{"compound": "InGa2CrS6", "space_group": "C2/c", "method": "DFT (r2SCAN)", "energy of formation [eV/atom]": -0.82}
{"compound": "NiPd2As4", "space_group": "C2/m, No. 12", "method": "DFT (r2SCAN)", "energy of formation [eV/atom]": -0.26}
{"compound": "Cs2CeAg2Te4", "space_group": "C2/m, No. 12", "method": "r2SCAN+rVV10", "energy of formation [eV/atom]": -1.06}
{"compound": "Ba3Sr6Ca2", "space_group": "C2/m, No. 12", "method": "DFT (r2SCAN)", "energy of formation [eV/atom]": 0.03}
{"compound": "Ca2Au3Ga2", "space_group": "Cmcm, No. 63", "method": "DFT (r2SCAN)", "energy of formation [eV/atom]": -0.71}
{"compound": "Na3MnV2Se6", "space_group": "C2/m, No. 12", "method": "DFT (r2SCAN)", "energy of formation [eV/atom]": -1.11}
{"compound": "La2CCl", "space_group": "R-3m", "method": "DFT (r2SCAN)", "energy of formation [eV/atom]": -1.26}
{"compound": "Sc3Sb2Te", "space_group": "Immm, No. 71", "method": "r2SCAN+rVV10", "energy of formation [eV/atom]": -1.23}
{"compound": "Y2PBrCl", "space_group": "P3m1", "method": "r2SCAN+rVV10", "energy of formation [eV/atom]": -2.17}
{"compound": "Hf3PtCu2", "space_group": "P-3m1, No. 164", "method": "DFT (r2SCAN)", "energy of formation [eV/atom]": -0.44}
{"compound": "LuFe4B", "space_group": "P6/mmm, No. 191", "method": "DFT (r2SCAN)", "energy of formation [eV/atom]": -0.19}
{"compound": "CsRhIrSb2", "space_group": "I-4m2, No. 119", "method": "r2SCAN+rVV10", "energy of formation [eV/atom]": -0.47}